DFT results

Compound & System & Functional & Remark & Result \\
\hline
gas-phase reaction Bi(nPr)3 → Bi(nPr)2 + nPr & - & a collision-limit estimate on ωB97M(2)//PBE0-D3(BJ) & not checked against measurements & log10 k_∞ (s⁻¹), upper bound, 200 °C -2.5; log10 k_∞ (s⁻¹), upper bound, 300 °C 1.5; log10 k_∞ (s⁻¹), upper bound, 400 °C 4.4 \\
the reaction RhCl(PF3)2* → Rh(PF3)2* + Cl* on Rh(111) precovered with 6.4 Cl per nm² & 1.57 nm² cell & harmonic transition-state theory on RPBE//rev-vdW-DF2 & may be too fast, as any rise to the separated fragments isn't counted; the reactant is unbound in this method, so this means little & decadic logarithm of the forward rate coefficient in s⁻¹ at 200 °C 8.5; decadic logarithm of the forward rate coefficient in s⁻¹ at 300 °C 9.2; decadic logarithm of the forward rate coefficient in s⁻¹ at 400 °C 9.8 \\